Simulation summary

Within r²SCAN, SrAuAl2 (space group Cmcm) is found to have a hyperbolic spectral bandwidth Δ(ħω) of 0.00 eV and an average interband dielectric loss factor ε″ over the 800–2500 nm band of 26.

HgRa2F6 (space group Immm) was studied in r²SCAN, where its energy separation between the two highest valence bands equals 0.00 eV.

Within r2SCAN+U+rVV10, CoAuF6 (space group P-1) is found to have a 45 component of the elastic stiffness tensor in Voigt notation of -0.3 GPa, a 46 component of the elastic stiffness tensor in Voigt notation of -8.2 GPa and a 56 component of the elastic stiffness tensor in Voigt notation of -14.6 GPa.

Within r²SCAN, PtIrMg2 (space group P4/mmm) is found to have a hyperbolic spectral bandwidth Δ(ħω) of 0.00 eV and an average interband dielectric loss factor ε″ over the 800–2500 nm band of 29.

Fe5Ta4Ti (space group P4/mmm) was studied in r²SCAN, where its 11 component of the elastic stiffness tensor in Voigt notation equals 323 GPa, its 12 component of the elastic stiffness tensor in Voigt notation equals 124 GPa, its 13 component of the elastic stiffness tensor in Voigt notation equals 125 GPa, its 33 component of the elastic stiffness tensor in Voigt notation equals 322 GPa, its 44 component of the elastic stiffness tensor in Voigt notation equals 78.9 GPa and its 66 component of the elastic stiffness tensor in Voigt notation equals 80.3 GPa.

Within r²SCAN, Ni3Co2Fe5 (space group C2/m) is found to have a ħω_p of 6.15 eV, a root-mean-square Fermi velocity of 5.40 ×10⁵ m/s, a ρ_0λ product of 10.8 ×10⁻¹⁶ Ω m², a lowest plasma frequency ω_p of 5.98 eV, an ω_p,max of 6.29 eV and a resistivity–mean free path product along the best axis of 9.42 ×10⁻¹⁶ Ω m².

ZrSrLi2O4 (space group I-42m) was studied in r2SCAN+SOC, where its spin splitting of the valence band equals 9 meV and its conduction-band spin splitting Δ_c equals 0.00 meV.

Within r2SCAN+SOC, RaPbF4 (space group P4/nmm) is found to have a spin splitting of the valence band of 0.00 meV, a valence-band spin-splitting coefficient α of 0.00 eV Å, a conduction-band spin splitting Δ_c of 0.00 meV and a spin-splitting strength α in the conduction band of 0.00 eV Å.

TlRbTe (space group Pnma) was studied in r2SCAN+rVV10, where its rubidium electric field gradient (V_zz) equals 2.75 ×10²¹ V/m², its rubidium electric field gradient (EFG) asymmetry parameter equals 0.14, its magnitude of the Rb quadrupole coupling constant equals 8.86 MHz, its highest nuclear quadrupole resonance frequency of rubidium equals 4.45 MHz, its thallium electric field gradient (V_zz) equals 3.85 ×10²¹ V/m² and its thallium electric field gradient (EFG) asymmetry parameter equals 0.44.

In12Ag6Ba (space group R-3m) was studied in r²SCAN, where its occupation n_5p per Ba atom equals 6.0, its occupied Ba 5p band center relative to the Fermi level equals -14.69 eV, its occupation n_4d per Ag atom equals 9.7, its occupied Ag 4d band center relative to the Fermi level equals -5.49 eV, its occupation n_5s per In atom equals 1.3 and its occupied In 5s band center relative to the Fermi level equals -5.36 eV.

Within r²SCAN, AgMg4Y3 (space group P4/mmm) is found to have an Y 4d contribution to N(E_F) in states per eV per Y atom of 1.26 and an Ag 4d contribution to N(E_F) in states per eV per Ag atom of 0.026.

ReFrF8 (space group P4/nmm) was studied in r2SCAN shifted to the HSE06 gap+SOC, where its refractive index in the long-wavelength limit equals 1.66, its electronic dielectric constant equals 2.76, its refractive index at 589 nm equals 1.69, its static electronic birefringence equals 0.034, its Δn at 589 nm equals 0.033 and its V-number equals 31.

RhMn4Nb (space group F-43m) was studied in r²SCAN, where its average spin moment m_s per Mn site including the moments it induces equals 3.01 μB.

BaPt2Ge2 (space group I4/mmm) was studied in r²SCAN, where its bare Drude plasma energy equals 5.31 eV, its minimum unscreened plasma energy over polarizations equals 2.93 eV, its lowest plasmon frequency equals 12.20 eV, its plasmonic figure of merit −ε′/ε″ at 633 nm equals 0.62, its fraction of incident sunlight absorbed by an opaque specimen equals 37 % and its visible light transmission (VLT) through a 10 nm film equals 37 %.

Within r2SCAN+rVV10, Sr2CaAsN (space group P4/mmm) is found to have a nearest-neighbour Ca–N distance of 2.37 Å, a nearest-neighbour Sr–N distance of 2.53 Å and a nearest-neighbour Sr–As distance of 3.47 Å.

Within r²SCAN, Ru4HfY3 (space group R-3m) is found to have an Y 4d contribution to N(E_F) in states per eV per Y atom of 0.37, a Hf 5d contribution to N(E_F) in states per eV per Hf atom of 0.40 and a Ru 4d contribution to N(E_F) in states per eV per Ru atom of 0.46.